Computed values

vdW-DF3-opt1 run on IrNb8(0 1 0) slab (Fmmm), 9.7 Å thick layer finished: work function = 4.2 eV
optB88-vdW run on CaZn4Al2 (I4/mmm), (101) surface, 4.1 Å film (remark: doubtful: it includes the strain energy of another functional's geometry) finished: surface energy = 0.9 J/m2
DFT-HSE06 run on KGeCl3 (P-1), neutral point defect V_Cl (2-fold site), 30 atoms per supercell finished: mean outward shift of the defect site's first shell of neighbours = -0.486 Å, largest shift of a host atom = 0.574 Å
DFT-r2SCAN run on GaInPAs(0 1 0) slab (Pmm2), 14.2 Å thick layer finished: ionization potential = 5.1 eV
N12 run on CuAg3, (110) film, around 8 Å thick, {100} surface in the parent cubic setting, substitutional Cd on the outermost Ag sites (remark: doubtful) finished: density of states within about 0.2 eV of the Fermi level = 0.265 states/eV per atom
DFT-HSE06 run on ScPt3Al2 (P63/mmc), neutral Pt-on-Sc antisite, 48-atom cell, from the pure elements (remark: doubtful: it includes the strain energy of another functional's geometry) finished: formation energy = 3.3 eV
DFT-PBEsol run on SnC2Si5 (P-42m) finished: density of states within about 0.4 eV of the Fermi level = 0.368 states/eV per atom, highest zone-centre vibration of the computed cell = 836.6 cm⁻¹
SevenNet-l3i5 (machine-learned potential) run on NbTiC (R3m) finished: elastic constant C44 = 40.02 GPa, Poisson's ratio (Hill average) = 0.312, longitudinal speed of sound in a polycrystal = 5.858 km/s, transverse speed of sound in a polycrystal = 3.064 km/s, elastic Debye temperature = 425.4 K
HSE06+D3(BJ) run on AsP (P3m1), neutral O interstitial, 36-atom cell finished: density of states within about 0.4 eV of the Fermi level = 0.153 states/eV per atom
DFT-PBEsol run on PtV3N (C2/m) finished: formation energy = -0.8 eV/atom
BLYP run on MnLi2F5 (C2/c), point defect Pt_Mn, 1 out of 4 finished: net spin moment of the cell = 3 μB, largest spin moment on one atom = 3.546 μB
DFT-HSE06 run on NbZr5B3C2 (C2/m) finished: formation energy = -0.7 eV/atom
SOGGA run on FeTaGe (P6_3mc), point defect Mo_Ta, 1 out of 12 finished: density of states within about 0.4 eV of the Fermi level = 0.759 states/eV per atom, spin polarisation near the Fermi level = -37.00 %, net spin moment of the cell = 10.23 μB, largest spin moment on one atom = 0.916 μB
DFT-PBEsol run on Zr3Mn8Ga (P3m1), neutral Zr vacancy (next to 1 Ga, 12 Mn and 3 Zr), 36-atom cell finished: density of states within about 0.4 eV of the Fermi level = 1.213 states/eV per atom, spin polarisation near the Fermi level = 1.54 %
SOGGA run on AlYMg(10-10) slab (P6_3/mmc), 17.4 Å thick layer finished: work function = 3.5 eV
DFT-r2SCAN run on BaCaPb2Sn4O12 (P4/mmm) finished: formation energy = -2.0 eV/atom
WC run on AlIrV6 (Pm-3), neutral point defect H_i, 32 atoms per supercell finished: density of states within about 0.4 eV of the Fermi level = 0.978 states/eV per atom
DFT-PBEsol run on SnNi4U (F-43m), neutral point defect V_Ni, 24 atoms per supercell finished: mean outward shift of the defect site's first shell of neighbours = -0.068 Å, largest shift of a host atom = 0.138 Å
DFT-HSE06 run on GaIn3NAs3(0 1 0) slab (Cm), 6.0 Å thick layer finished: calculated band gap = 1.2 eV
r²SCAN+SOC run on MoTa3 (I4/mmm) finished: density of states within about 0.2 eV of the Fermi level = 1.029 states/eV per atom
DFT-r2SCAN run on Ir2Ru3 (P-6m2), point defect Mn_Ir (site 2 of 2), with 25% manganese finished: lattice constant a = 2.698 Å, lattice constant c = 21.33 Å, mean distance from the doped site to its 12 nearest neighbours = 2.606 Å, change in volume per atom = -2.444 %
DFT (LDA) run on TiNb2HfO8 (Pm), point defect Se_O (site 4 of 8), 1 out of 16 finished: density of states within about 0.4 eV of the Fermi level = 0.178 states/eV per atom
DFT-HSE06 run on WV2IrO8 (Imm2) finished: density of states within about 0.4 eV of the Fermi level = 0.003 states/eV per atom, largest spin moment on one atom = 1.525 μB
r²SCAN+D4 run on LaBaNO (R3m) finished: calculated widest gap near the Fermi level = 1.209 eV, calculated gap between filled and empty levels = 1.209 eV
DFT-HSE06 run on Rh3Ir (I4/mmm) finished: density of states within about 0.2 eV of the Fermi level = 0.836 states/eV per atom, mean Fermi velocity = 6.338 10⁵ m/s
MACE-MPA-0 (machine-learned potential) run on Ni4NbP2 (P4_2/mnm) finished: lowest optical phonon at the zone centre (negative if imaginary) = 65.53 cm⁻¹
DFT-PBEsol run on Ba2P7Br (P2_1/m), neutral point defect V_P (site 3 of 5), 40 atoms per supercell finished: calculated widest gap near the Fermi level = 0.947 eV, calculated gap between filled and empty levels = 0.027 eV
DFT-r2SCAN run on AuRhNb(1 0 0) slab (I4mm), 8.4 Å thick layer finished: work function = 4.4 eV
HISS run on Cd2Zn3S5 (Cm), (010) surface, 3.9 Å film finished: ionization potential = 7.1 eV
SevenNet-0 (machine-learned potential) run on ZnNiHf2N (P4/nmm) finished: volume = 14 Å³/atom
r²SCAN+D3(BJ)-ATM run on OsO2Cl2 (I4/mmm), sheet, thickness of 3 layers (remark: doubtful) finished: work function = 7.0 eV
DFT-r2SCAN run on MoW5Ta4 (P4/mmm), point defect Zr_Ta (site 1 of 2), 1 out of 16 finished: lattice constant a = 3.215 Å, lattice constant c = 16.10 Å, mean distance from the doped site to its 8 nearest neighbours = 2.825 Å, change in volume per atom = 0.494 %